CCSD(T) on pairs of molecules (with Hartree-Fock, MP2 and D4 for the rest) run on BF3 (P6_3/m) finished: E_latt from CCSD(T) = 22.7 kJ/mol